{"compound": "Nb3Se2", "space_group": "I4/mmm, #139", "method": "anisotropic Eliashberg theory in r²SCAN", "superconducting temperature by anisotropic Eliashberg theory in r2SCAN, with any correction for spin-orbit coupling [K]": 0.4}
{"compound": "O5Sc4", "space_group": "I4/m, #87", "system": "spin-orbit: if heavy", "method": "anisotropic Eliashberg theory in r²SCAN", "superconducting temperature by anisotropic Eliashberg theory in r2SCAN, with any correction for spin-orbit coupling [K]": 2.4}
{"compound": "Ni5Si3", "space_group": "P63/mcm, #193", "method": "anisotropic Eliashberg theory in r²SCAN", "superconducting temperature by anisotropic Eliashberg theory in r2SCAN, with any correction for spin-orbit coupling [K]": 0.0}
{"compound": "NiTc9", "space_group": "Amm2, #38", "system": "spin-orbit: if heavy", "method": "anisotropic Eliashberg theory in r²SCAN", "superconducting temperature by anisotropic Eliashberg theory in r2SCAN, with any correction for spin-orbit coupling [K]": 13.5}
{"compound": "C3N2NbTi4", "space_group": "R3m, #160", "system": "spin-orbit: if heavy", "method": "anisotropic Eliashberg theory in r²SCAN", "superconducting temperature by anisotropic Eliashberg theory in r2SCAN, with any correction for spin-orbit coupling [K]": 7.5}
{"compound": "Nb5P3", "space_group": "I4/mcm, #140", "system": "spin-orbit: if heavy", "method": "anisotropic Eliashberg theory in r²SCAN", "superconducting temperature by anisotropic Eliashberg theory in r2SCAN, with any correction for spin-orbit coupling [K]": 15.1}
{"compound": "Al5B4Be3", "space_group": "P-43m, #215", "system": "spin-orbit: if heavy", "method": "anisotropic Eliashberg theory in r²SCAN", "superconducting temperature by anisotropic Eliashberg theory in r2SCAN, with any correction for spin-orbit coupling [K]": 0.1}
{"compound": "NbSi2P4", "space_group": "R3m", "system": "spin-orbit: if heavy", "method": "anisotropic Eliashberg theory in r²SCAN", "superconducting temperature by anisotropic Eliashberg theory in r2SCAN, with any correction for spin-orbit coupling [K]": 13.5}
{"compound": "C3Mo2Sc", "space_group": "P63/mmc, #194", "system": "spin-orbit: if heavy", "method": "anisotropic Eliashberg theory in r²SCAN", "superconducting temperature by anisotropic Eliashberg theory in r2SCAN, with any correction for spin-orbit coupling [K]": 9.1}
{"compound": "AsNiZn", "space_group": "F-43m, #216", "system": "spin-orbit: if heavy", "method": "anisotropic Eliashberg theory in r²SCAN", "superconducting temperature by anisotropic Eliashberg theory in r2SCAN, with any correction for spin-orbit coupling [K]": 3.2}
{"compound": "Al2B2Mg", "space_group": "P-3m1, #164", "system": "spin-orbit: if heavy", "method": "anisotropic Eliashberg theory in r²SCAN", "superconducting temperature by anisotropic Eliashberg theory in r2SCAN, with any correction for spin-orbit coupling [K]": 3.4}
{"compound": "C2MoNTi2", "space_group": "P63/mmc, #194", "system": "spin-orbit: if heavy", "method": "anisotropic Eliashberg theory in r²SCAN", "superconducting temperature by anisotropic Eliashberg theory in r2SCAN, with any correction for spin-orbit coupling [K]": 20.9}